{"compound": "alpha-quartz SiO2", "space_group": "P3221, No. 154", "system": "F–vacancy complex (F_O–V_Si), charge -2, spin 1/2, about C1 symmetry, nucleus: O with 1 Si at 1.58 Å, 2.29 Å from the atom with the most spin", "method": "PBEsol on HSE06 geometries", "remark": "HSE06, which gave the structure, may spread the hole too far", "isotropic ¹⁷O hyperfine coupling a [MHz]": -104, "axial ¹⁷O hyperfine coupling b (A∥ = a + 2b) [MHz]": -53.5, "quadrupole coupling eQVzz/h of ¹⁷O [MHz]": -6.20, "net spin on the atom (in its Voronoi cell) [electrons]": 0.363}